| crystal | space group | system | theory | energy relative to the unstrained structure [meV per atom] | mean in-plane normal stress in the tension-positive convention [GPa] |
|---|---|---|---|---|---|
| HfTi3N4 | P4/mmm | -1% biaxial strain in the (001) plane | SevenNet-0 (machine-learned potential) | 4.712 | -7.539 |